Computed values

At the HISS level, a regular Si-O bond near the interface of HfO2/nitrided SiO2 on Si(001) (1.4 Å into the amorphous SiO2 from interface 2, the first interface of SiO2 with HfO2, total charge 0, reaction: Si-O + H2 → Si-H + H-O) (remark: one path at one site in one model; an end point may not be fully relaxed; the reactants have a lower arrangement; not checked against measurements) shows a ΔE‡ (forward) of 2.18 eV and a reaction energy of 1.57 eV. At the RPBE level, a regular Si-N bond near the interface of Si3N4 on the polar faces of Al0.25Ga0.75N (1.1 Å into the amorphous Si3N4 from interface 2, the N face, (000-1), of Al0.25Ga0.75N against Si3N4, total charge 0, reaction: Si-N + H2O → Si-OH + H-N) (remark: one path at one site in one model; the bonds that change differ from those named; an end point may not be fully relaxed; may include a change elsewhere in the stack; more than one step, with one saddle converged; not checked against measurements) shows a ΔE‡ (forward) of 2.00 eV.